Calculated properties

ZrO2 (zirconia) (space group P4_2/nmc), (1 0 2) slab / r²SCAN / surface energy per unit area: 1.24 J/m2; vs measured: ZrO2 (tetragonal, P42/nmc): mean surface energy 0.9 J/m² (powder, nanostructure, surface enthalpy, nanocrystalline, area from XRD crystallite size, oxide melt solution calorimetry)
FeGe2 (iron digermanide) (space group Cmce) / r²SCAN / net magnetization: 0.00 μB per atom
FeGa2O4 (space group Imma) / r2SCAN+U / calculated minimum direct band gap: 0.73 eV
K5TbCu8F32 (space group P422), (1 1 0) slab / r²SCAN (remark: may be polar) / surface energy per unit area: 0.27 J/m2